First-principles data

[LDA] Tl₂Rb₃KI₆ (C2): mixing energy relative to K₂TlI₃ and Rb₂TlI₃ in the Immm structure = 0.820 meV/atom